Calculations on a C atom (in a molecule with no bond to the surface; bonded to 3 H and C) of intact adsorbed BuSH on OH-terminated α-cristobalite SiO2(101) bearing 4.9 single Si–OH groups per square nanometer (coverage 0.61 per nm²) with r2SCAN+rVV10 yield a bond length C-H of 1.09 Å, a bond length C-C of 1.53 Å and a height above the adsorbate-free surface's top heavy atom of 1.5 Å.